Formula; System; Method; Remark; ⁶⁷Zn C_Q [MHz]
underdense amorphous InGaZnO4 of density 5.53 g/cm³; "Zn atom (bonded to 4 O; 3.11 Å from the defect) at an O vacancy (charge +2; the missing O was bonded to 1 Ga and 2 Zn; nearest metals Zn at 2.2 Å, Ga at 2.3 Å, Zn at 2.5 Å, Zn at 3.1 Å and Ga at 3.7 Å)"; HSE06 on r2SCAN geometries; "such values missed their lab check; a learned potential made the glass"; 26.2